{"formula": "In₃Sc₄N₇", "sg": "I4/mmm", "case": "I4/mmm atomic arrangement with 38% mixed pairs", "xc": "HSE06 hybrid DFT", "energy of formation [eV/atom]": -1.09}
{"formula": "In₆AgZnAu₄Y₄Cd₂", "sg": "Imm2", "xc": "r2SCAN meta-GGA", "energy of formation [eV/atom]": -0.55}
{"formula": "BaIrRhO6", "sg": "P-31m", "xc": "DFT (PBEsol)", "energy of formation [eV/atom]": -1.34}
{"formula": "In₂Sr₆O", "sg": "Fm3̄m", "xc": "MS-B86bl", "remark": "doubtful: it includes the strain energy of another functional's geometry", "energy of formation [eV/atom]": -0.74}
{"formula": "NiCoTa₂Si₂", "sg": "R3̄m", "xc": "DFT (PBEsol)", "energy of formation [eV/atom]": -0.13}
{"formula": "uranium dibismuthide", "sg": "Pnma", "xc": "MACE-MPA-0 (machine-learned potential)", "energy of formation [eV/atom]": 0.06, "experimental value": "UBi2 (P4/nmm): formation enthalpy -102 kJ/mol (298 K)"}
{"formula": "CsRbCu4Cl4I2", "sg": "Pm", "xc": "DFT (PBEsol)", "energy of formation [eV/atom]": -0.95}
{"formula": "Al₆CoRu₄Fe", "sg": "Amm2", "xc": "DFT (PBEsol)", "remark": "not the ground state", "energy of formation [eV/atom]": -0.59}
{"formula": "Ag₃RhLi₄", "sg": "R3̄m", "xc": "mBEEF", "energy of formation [eV/atom]": -0.23}
{"formula": "NiAs-type PtSn", "sg": "P63/mmc", "xc": "AM05", "energy of formation [eV/atom]": -0.58, "experimental value": "formation enthalpy -117 kJ/mol, or -0.607 eV/atom (NiAs type, 298 K)"}
{"formula": "Ga₇InSe₅S₃", "sg": "P3m1", "xc": "PET-MAD-S 1.6+D3(BJ) (machine-learned potential)", "energy of formation [eV/atom]": -0.73}
{"formula": "Mo₂Ti₂HfN₅", "sg": "R3̄m", "xc": "DFT (PBEsol)", "energy of formation [eV/atom]": -1.25}
{"formula": "ZnHgPb₂Se₄", "sg": "Pmmm", "xc": "vdW-DF2", "energy of formation [eV/atom]": -0.35}
{"formula": "ZnNi₆Ge", "sg": "P6̄m2", "xc": "r2SCAN meta-GGA", "energy of formation [eV/atom]": -0.17}
{"formula": "SnCd₂SSe₂", "sg": "P3̄m1", "xc": "mBEEF", "energy of formation [eV/atom]": -0.45}
{"formula": "Ag₂BaSiTeS₂Se", "sg": "P1", "xc": "HSE06 hybrid DFT", "remark": "doubtful: it includes the strain energy of another functional's geometry", "energy of formation [eV/atom]": -0.88}
{"formula": "MnSiAl₂", "sg": "I4/mmm", "xc": "DFT (PBEsol)", "energy of formation [eV/atom]": -0.13}
{"formula": "Sn₈PdNi", "sg": "C222", "xc": "r²SCAN+rVV10", "remark": "doubtful: it includes the strain energy of another functional's geometry", "energy of formation [eV/atom]": -0.13}
{"formula": "orthorhombic copper germanium selenide", "xc": "AM05", "energy of formation [eV/atom]": -0.13, "experimental value": "formation enthalpy -173.9 kJ/mol (298 K, EMF)"}
{"formula": "Zn₃BeS₃Se", "sg": "P3m1", "xc": "PET-OMAD-S (machine-learned potential)", "energy of formation [eV/atom]": -0.82}
{"formula": "GaHgSbTe", "sg": "R3m", "xc": "r2SCAN meta-GGA", "energy of formation [eV/atom]": -0.21}
{"formula": "In₂CdCu₂Se₅", "sg": "Cm", "xc": "BEEF-vdW", "remark": "doubtful: it includes the strain energy of another functional's geometry", "energy of formation [eV/atom]": -0.45}
{"formula": "Rh₃YbB₂", "sg": "P6/mmm", "xc": "DFT (PBEsol)", "remark": "doubtful: two programs disagree under PBEsol", "energy of formation [eV/atom]": -0.78}
{"formula": "SnMgCs₂S₄", "sg": "I4̄2m", "xc": "WC", "energy of formation [eV/atom]": -1.17}